First-principles data

Within rev-vdW-DF2//r2SCAN+rVV10, the reaction [C2H3O2]* + HfCpCl3 → Cl* + [C2H3O2]Hf(C5H5)Cl2 (HfCpCl3 = trichloro(cyclopentadienyl)hafnium) at a full inhibitor layer of acetic acid (bound by AcOH + NH2* → C2H3O2* + NH3; 4.3 per nm²) on amorphous Si3N4 with 4.3 NH2 and 4.3 NH per nm² (1.16 nm² cell) (remark: not checked against measurements; its edge-sharing tetrahedra may be unusually reactive; one patch of a glass that a learned potential made; the slab has a lower form) is found to have a reaction energy (from the separated reactants to the separated products) of 0.21 eV.

Within r2SCAN+rVV10//rev-vdW-DF2, F atom transfer from adsorbed SiF₂CH₃ to the Si-terminated C54-TiSi₂(111) surface, leaving SiFCH₃* (remark: not checked against measurements) is found to have a reaction energy (each species adsorbed separately) of 0.31 eV.